Calculated properties

## Rh<sub>2</sub>Hf<sub>3</sub>C<sub>2</sub> (P-3m1)
r2SCAN meta-GGA results
magnetic moment: 0.00 μ_B/atom

## rhombohedral Ca<sub>2</sub>Pt<sub>3</sub>O<sub>8</sub>(0001) grown on SiC(111)A [F-43m], lattice match 2
r²SCAN+rVV10 results
work of interfacial separation: 3.80 J/m2
minimum atom–atom distance between film and substrate: 1.65 angstrom
dipole potential step across the interface: -1.96 eV

## cubic LuRh<sub>2</sub>(110) grown on tetragonal Hf<sub>5</sub>Te<sub>4</sub>(100)
r²SCAN+rVV10 results
work of interfacial separation: 3.03 J/m2
minimum atom–atom distance between film and substrate: 2.46 angstrom
work function difference (film minus the substrate): 0.898 eV

## P4/nmm CaHBr(001) on P63mc ZnO(11-20)
r²SCAN+rVV10 with HSE06 band edges results
E<sub>v</sub>(film) - E<sub>v</sub>(substrate): -0.490 eV
E<sub>c</sub>(film) - E<sub>c</sub>(substrate): 2.14 eV

## Ni6GaTe2 (I4mm)
r2SCAN meta-GGA results
formation energy: -0.20 eV/atom

## hexagonal MoSe<sub>2</sub>(0001) on top of rhombohedral Al<sub>2</sub>O<sub>3</sub>(0001)
r²SCAN+rVV10 with HSE06 band edges results
E<sub>v</sub>(film) - E<sub>v</sub>(substrate): 2.03 eV
E<sub>c</sub>(film) - E<sub>c</sub>(substrate): -4.77 eV

## cubic SrCl<sub>2</sub>(111) on top of trigonal HfS<sub>2</sub>(0001)
r²SCAN+rVV10 with HSE06 band edges results
E<sub>v</sub>(film) - E<sub>v</sub>(substrate): -1.45 eV
E<sub>c</sub>(film) - E<sub>c</sub>(substrate): 3.35 eV

## TiSe<sub>2</sub>/ZrSe<sub>3</sub> monolayer junction
r²SCAN+rVV10 results
unrelaxed interfacial cleavage energy: 0.276 J/m2
interlayer distance: 3.43 angstrom
work function Φ of the contact: 5.53 eV
change in E<sub>vac</sub> after adding the 2D layer: -0.174 eV

## tetragonal NaMgAs(001) grown on hexagonal WSe<sub>2</sub>(0001)
r²SCAN+rVV10 results
work of interfacial separation: 0.323 J/m2
minimum atom–atom distance between film and substrate: 2.93 angstrom
dipole potential step across the interface: -0.967 eV

## monoclinic Pt<sub>5</sub>Se<sub>4</sub>(001) grown on cubic Ca<sub>3</sub>PN(110)
r²SCAN+rVV10 results
minimum atom–atom distance between film and substrate: 2.26 angstrom
dipole potential step across the interface: 3.25 eV

## cubic NiAl(110) grown on monoclinic Al<sub>2</sub>O<sub>3</sub>(100)
r²SCAN+rVV10 results
minimum atom–atom distance between film and substrate: 2.11 angstrom
dipole potential step across the interface: 1.04 eV

## tetragonal InGaSb<sub>2</sub>(100) [zincblende (110)] on top of cubic AlAs(110)
r²SCAN+rVV10 with HSE06 band edges results
E<sub>v</sub>(film) - E<sub>v</sub>(substrate): 0.672 eV
E<sub>c</sub>(film) - E<sub>c</sub>(substrate): -1.19 eV

## hexagonal CuScO<sub>2</sub>(11-20) grown on cubic CaS(100)
r²SCAN+rVV10 results
work of interfacial separation: 1.12 J/m2
minimum atom–atom distance between film and substrate: 2.50 angstrom
dipole potential step across the interface: -0.454 eV

## Ir<sub>3</sub>Ga on an a-HfSiO<sub>4</sub> substrate
r²SCAN with HSE06 band edges results
remark: a learned potential made the glass; doubtful
p-type Schottky barrier height: 4.04 eV

## cubic MgAg(110) grown on cubic CaO(100), lattice match 2
r²SCAN+rVV10 results
minimum atom–atom distance between film and substrate: 2.19 angstrom
dipole potential step across the interface: 2.38 eV

## hexagonal WN(10-10) grown on TaN(10-10) [P-6m2]
r²SCAN+rVV10 results
work of interfacial separation: 3.50 J/m2
minimum atom–atom distance between film and substrate: 2.14 angstrom
work function difference (film minus the substrate): -0.372 eV

## TaSi<sub>3</sub> on an a-Al<sub>2</sub>O<sub>3</sub> substrate
r2SCAN meta-GGA results
remark: a learned potential made the glass
Φ<sub>m</sub> of the separated electrode: 4.62 eV
work of separation with slabs frozen at the interface geometry: 1.29 J/m2

## tetragonal WSi<sub>2</sub> (I4/mmm)
r2SCAN meta-GGA results
magnetic moment: 0.00 μ_B/atom

## bilayer with In2Se3-oct on top of GeH
r²SCAN+rVV10 with HSE06 band edges results
remark: unreliable, as it has next to no gap; this method failed a lab check: barrier for holes
E<sub>v</sub>(bottom layer) - E<sub>v</sub>(top layer): 1.29 eV

## BaTi0.5Ge0.5O3/KNbO3 on SrTiO3(001)
a dielectric-dependent hybrid + SOC results
E<sub>v</sub>(first layer) - E<sub>v</sub>(second layer): 0.0724 eV
calculated energy gap of the first layer: 4.41 eV
calculated energy gap of the second layer: 2.98 eV

## hexagonal Zr<sub>3</sub>Al<sub>3</sub>C<sub>5</sub>(0001) grown on cubic Cu(111)
r²SCAN+rVV10 results
work of interfacial separation: 2.99 J/m2
minimum atom–atom distance between film and substrate: 2.42 angstrom
work function difference (film minus the substrate): -2.12 eV

## cubic Ag(111)/trigonal Cs<sub>2</sub>PtC<sub>2</sub>(10-10) contact
r²SCAN+rVV10 with HSE06 band edges results
remark: this method failed a lab check: a barrier's change between two metals on one substrate
n-type Schottky barrier height: 1.47 eV
p-type Schottky barrier height: 0.0401 eV

## InGaAs<sub>2</sub>(001) contacted by Lu
r2SCAN meta-GGA results
γ<sub>int</sub>: -3.78 J/m2

## bilayer with MoS<sub>2</sub> on top of HfSe<sub>3</sub>
r²SCAN+rVV10 with HSE06 band edges results
remark: this method failed a lab check: barrier for holes
E<sub>v</sub>(bottom layer) - E<sub>v</sub>(top layer): 0.523 eV

## P-3m1 NiTe2(0001) on P4/nmm Bi2OS2(001)
r²SCAN+rVV10 results
minimum atom–atom distance between film and substrate: 3.59 angstrom
dipole potential step across the interface: 0.0749 eV

## P-6m2 NbN(10-10) on Pnma Ca2Si(100)
r²SCAN+rVV10 results
minimum atom–atom distance between film and substrate: 2.46 angstrom
dipole potential step across the interface: 2.90 eV

## monoclinic Lu<sub>2</sub>SiO<sub>5</sub>(20-1) on top of cubic Mg<sub>2</sub>Si(110), lattice match 2
r²SCAN+rVV10 with HSE06 band edges results
E<sub>v</sub>(film) - E<sub>v</sub>(substrate): -4.22 eV
E<sub>c</sub>(film) - E<sub>c</sub>(substrate): 1.76 eV

## rhombohedral AlF<sub>3</sub>(10-11) on top of hexagonal BN(0001)
r²SCAN+rVV10 with HSE06 band edges results
E<sub>v</sub>(film) - E<sub>v</sub>(substrate): -7.31 eV
E<sub>c</sub>(film) - E<sub>c</sub>(substrate): -2.08 eV

## cubic SrTiO<sub>3</sub>(110) grown on trigonal BaMg<sub>2</sub>P<sub>2</sub>(0001)
r²SCAN+rVV10 results
work of interfacial separation: 0.854 J/m2
minimum atom–atom distance between film and substrate: 1.97 angstrom
dipole potential step across the interface: 0.132 eV

## cubic ZnSe(110) on top of orthorhombic CaTiO<sub>3</sub>(001)
r²SCAN+rVV10 with HSE06 band edges results
E<sub>v</sub>(film) - E<sub>v</sub>(substrate): 2.69 eV
E<sub>c</sub>(film) - E<sub>c</sub>(substrate): 1.10 eV

## Hf3NiC (Cmcm), (130) surface, no spin
r2SCAN meta-GGA results
surface energy per unit area: 2.06 J/m2

## cubic NbIr<sub>3</sub>(110) grown on cubic BeTe(110)
r²SCAN+rVV10 results
remark: this method failed a lab check: work of separation
work of interfacial separation: 2.65 J/m2